DFT results

Al7InN4P4 in Cm, +2% biaxial strain in the (010) plane by LDA => cell volume per atom 15 Å³ per atom